Calculations on an atomically thin sheet of ordered WSe1.5S0.5 with r2SCAN yield a CBM depth below vacuum of 3.73 eV.